{"formula": "monoclinic B6N5P", "sg": "Cm", "xc": "rev-vdW-DF2", "formation enthalpy [eV atom⁻¹]": -0.90}
{"formula": "CsCl-type CoSi", "sg": "Pm-3m", "xc": "GGA-PBEsol", "lattice parameter a [angstrom]": 2.752, "mass density [g/cc]": 6.934, "average distance from each atom to its closest neighbor [angstrom]": 2.383, "expt.": "CoSi (P213): density = 6.56 g/cm³ (300 K)"}
{"formula": "hexagonal Pb2CGe", "sg": "P-6m2", "xc": "DFT-LDA", "remark": "doubtful", "avg. Fermi velocity v_F [10⁵ m/s]": 4.767}
{"formula": "TlI", "case": "2D form, +0.5% equibiaxial in-plane strain", "xc": "GGA-PBEsol", "ionization potential (IP) [eV]": 5.19}
{"formula": "α-LiAlO2", "sg": "R-3m", "case": "+0.5% uniaxial strain along [0001]", "xc": "PET-OMat-S (machine-learned potential)", "E_strained − E_unstrained [meV/atom]": 0.150, "uniaxial normal stress (compression negative) [GPa]": 1.184}
{"formula": "GeC3Si6", "sg": "Cm", "xc": "GGA-PBE", "electronic DOS in a window of about ±0.2 eV centered on the Fermi energy [states/eV per atom]": 0.123}
{"formula": "Fe2Co3PdNi2", "sg": "Pmm2", "case": "+1.2% shear strain between [001] and [010]", "xc": "EAM (force field)", "E_strained − E_unstrained [meV/atom]": 0.508, "shear stress τ [GPa]": 1.157}
{"formula": "δ-WN", "sg": "P-6m2", "case": "at 8 GPa", "xc": "GGA-PBE", "lattice parameter a [angstrom]": 2.845, "unit-cell edge length c [angstrom]": 2.889, "mass density [g/cc]": 16.22, "average distance from each atom to its closest neighbor [angstrom]": 2.187, "shortest W–X distance (X in the first shell) [angstrom]": 2.187, "distance from W to its farthest first-shell neighbor [angstrom]": 2.187, "expt.": "WN (hexagonal, P-6m2) at ambient pressure: density = 15940 kg/m³, or 15.94 g/cm³; WN (hexagonal, WC type (Bh), P-6m2): a = 2.893, c = 2.826 Å (possibly oxygen-containing)"}